Crystal, Case, Theory, Remark, Result
amorphous InGaZnO4 of low density (5.53 g/cm³), "O atom (bonded to 2 In and 2 Ga at 1.87 to 2.60 Å), defect-free, quenched sample 2", DFT (r2SCAN), such values missed their lab check; a learned potential made the glass, oxygen-17 quadrupolar coupling C_Q 4.69 MHz; quadrupolar asymmetry parameter η_Q 0.39
Si(100)(2×1) saturated with one NH₂/H pair per dimer (all NH₂ on one side of the row), "reaction NH2* + aniline → NHPh* + NH3, A = 1.18 nm² per cell", r²SCAN+rVV10, not checked against measurements, reaction energy from the separated reactants to the adsorbed products -0.56 eV; E(separated products) − E(separated reactants) -0.21 eV; ΔE_des (gaseous product) 0.35 eV